{"compound": "hafnium on the silicon site near the interface of o-Hf0.5Zr0.5O2(100) on a-SiO2", "system": "site in the amorphous SiO2 film, 1.2 Å off interface 2, CN = 4 (O)", "method": "TASK", "remark": "one site in one model; shallow levels aren't counted; its rebonding leaves an atom further out short of a bond", "stable charge q for EF at the VBM of orthorhombic Hf0.5Zr0.5O2 [e]": 2, "stable charge state (EF at CBM of orthorhombic Hf0.5Zr0.5O2) [e]": 0.00}
{"compound": "O vacancy with 2 F atoms added near the interface between orthorhombic Hf0.5Zr0.5O2(100) and amorphous Al2O3", "system": "d_int = 0.7 Å (in a-Al2O3, from interface #1)", "method": "HISS", "remark": "one site in one model; shallow levels aren't counted", "stable charge q for EF at the VBM of orthorhombic Hf0.5Zr0.5O2 [e]": 2, "stable charge state (EF at CBM of orthorhombic Hf0.5Zr0.5O2) [e]": 0.00}